Computed values

Crystal & Symmetry & System & Theory & Remark & Surface formation energy [J/m2] \\
\hline
(11$\bar{2}$0)-oriented C1 Nb1 Ta1 surface & P3m1, #156 & d$_{slab}$ = 7.8 Å & MS2 & doubtful: it includes the strain energy of another functional's geometry & 3.57 \\
(100)-oriented Ir1 La3 surface & Pnma, #62 & d$_{slab}$ = 7.3 Å & r²SCAN+D3(BJ) & - & 1.13 \\
Sc4GaC2Sb & P-6m2 & (11-20) surface, 5.0 Å film & MACE-MPA-0 (machine-learned potential) & - & 1.32 \\
Li2ZnSiS4 & I-4 & (100) surface, 11.1 Å film & PET-OMat-S (machine-learned potential) & - & 0.51 \\
(110)-oriented Ta2 V1 W3 surface & P4/mmm, #123 & d$_{slab}$ = 4.5 Å & r²SCAN+SOC & - & 3.11 \\
In5S7 & C2/m & (110) surface, 3.6 Å film & PET-MAD-S 1.6 (machine-learned potential) & - & 0.36 \\
(110)-oriented Ca1 Se4 Y2 surface & Imma, #74 & d$_{slab}$ = 11.6 Å & DFT (PBEsol) & - & 0.44 \\
Sr4CaO5 & I4/m & (001) surface, 7.6 Å film & r²SCAN+D3(BJ) & - & 0.81 \\
(100)-oriented Hf2 Mg3 N6 Ti1 surface & C2/m, #12 & d$_{slab}$ = 6.6 Å & MACE-MPA-0 (machine-learned potential) & - & 1.21 \\
(110)-oriented Fe1 Ta1 Ti2 surface & P4/mmm, #123 & d$_{slab}$ = 10.5 Å & HSE06 hybrid DFT & doubtful: it includes the strain energy of another functional's geometry & 2.51 \\
(100)-oriented Ag3 Au4 Pd1 surface & I4/mmm, #139 & d$_{slab}$ = 6.1 Å & EAM (force field) & - & 1.10 \\
(100)-oriented In2 O5 Sr2 surface & C2/m, #12 & d$_{slab}$ = 4.8 Å & SevenNet-0 (machine-learned potential) & - & 0.47 \\
Ni2CuAl & I4/mmm & (100) surface, 9.3 Å film & r²SCAN+rVV10 & - & 2.52 \\
silver trifluoride (AgF$_3$) & Pnma, #62 & (001) facet, d$_{slab}$ = 8.4 Å & r2SCAN meta-GGA & doubtful: it includes the strain energy of another functional's geometry & 0.41 \\
ScTiCo2 & P4/mmm & (110) surface, 8.4 Å film & PET-OMat-S (machine-learned potential) & - & 1.55 \\
(010)-oriented Br1 Li1 O2 Po1 surface & P2$_1$/m, #11 & d$_{slab}$ = 8.2 Å & mBEEF & doubtful: it includes the strain energy of another functional's geometry & 0.33 \\
Ti5Te4 & I4/m & (110) surface, 14.3 Å film & r2SCAN meta-GGA & - & 0.40 \\
ZnHfN2 & R-3m & (11-20) surface, 8.3 Å film & r2SCAN meta-GGA & - & 1.48 \\
iron monoaluminide (FeAl) & Imma, #74 & (010) facet, d$_{slab}$ = 8.0 Å & r²SCAN+rVV10 & - & 2.27 \\
TiNi2Sn & Fm-3m & (110) surface, 6.4 Å film & N12 & doubtful: it includes the strain energy of another functional's geometry & 1.79 \\
(11$\bar{2}$0)-oriented As2 Sn2 Sr1 surface & R$\bar{3}$m, #166 & d$_{slab}$ = 4.2 Å & DFT (PBEsol) & - & 0.60 \\
(110)-oriented Mg1 Nb1 Ti2 surface & P4/mmm, #123 & d$_{slab}$ = 4.7 Å & r²SCAN+SOC & - & 1.67 \\
(010)-oriented Hf1 Nb11 surface & Cmmm, #65 & d$_{slab}$ = 20.9 Å & DFT (PBEsol) & - & 2.33 \\
TlO4Br & Pnma & (001) surface, 7.6 Å film & DFT (PBEsol) & - & 0.08 \\